{"compound": "dissociation of adsorbed HCOOH to adsorbed HCOO and H on Ir(211) with 1.6 preadsorbed acetylacetonate ligands per nm²", "system": "1.82 nm² cell, acac: acetylacetonate", "method": "rev-vdW-DF2", "remark": "not checked against measurements; the layer rearranges into a lower form than its reference; the layer has a lower arrangement that the search missed; the search may have missed a lower arrangement of the layer", "reaction energy with each species adsorbed separately [eV]": -1.26}
{"compound": "C-type Y2O3", "system": "Zn_Y, Y site surrounded by 6 O atoms averaging 2.28 Å away, m_tot(q = +2) = 3 μB, m_tot(q = +1) = 2 μB, q = +1 not in its ground-state configuration", "method": "HSE", "remark": "the same atoms are lower as another defect; the spin is unsure; the host itself traps this carrier about as well", "(2+/+) CTL above the VBM [eV]": 0.48, "(2+/+) CTL below the CBM [eV]": 5.18}